Calculated properties

Q: What does r2SCAN+D3(BJ) give for Mg2CdZnS4 (R3m) (remark: doubtful: it includes the strain energy of another functional's geometry)?
A: The enthalpy of formation is -1.3 eV atom⁻¹.

Task: estimate the HSE06 result for Zn3SeTe2 (Imm2) (remark: doubtful: it includes the strain energy of another functional's geometry).
Answer: enthalpy of formation -0.7 eV atom⁻¹

Q: What does PBEsol give for In2N (I41/amd)?
A: The enthalpy of formation is 0.4 eV atom⁻¹.

Q: What does WC give for Cd2ZnS3 (P63mc) (remark: doubtful: it includes the strain energy of another functional's geometry)?
A: The enthalpy of formation is -0.7 eV atom⁻¹.

Task: estimate the PBEsol result for Lu4Ba3O9 (R-3).
Answer: enthalpy of formation -3.3 eV atom⁻¹

Q: What does TM give for Re2S2SeTe (P3m1) (remark: doubtful: it includes the strain energy of another functional's geometry)?
A: The enthalpy of formation is -0.1 eV atom⁻¹.

Q: What does r2SCAN+SOC give for In2SeCl4 (I4/mmm)?
A: The enthalpy of formation is -0.7 eV atom⁻¹.

Task: estimate the r2SCAN result for PdGe (R-3m).
Answer: enthalpy of formation -0.2 eV atom⁻¹

Task: estimate the HSE06 result for Ca2Zn2SiGa (P-6m2).
Answer: enthalpy of formation -0.4 eV atom⁻¹

Task: estimate the r2SCAN result for AuNa3C4N4 (R3c).
Answer: enthalpy of formation -0.2 eV atom⁻¹

Task: estimate the HSE06 result for Ni5AlAs (P4/mmm) (remark: doubtful: it includes the strain energy of another functional's geometry).
Answer: enthalpy of formation -0.4 eV atom⁻¹

Q: What does MACE-MPA-0 (machine-learned potential) give for Al3NiCo2 (P4/mmm)?
A: The enthalpy of formation is -0.6 eV atom⁻¹.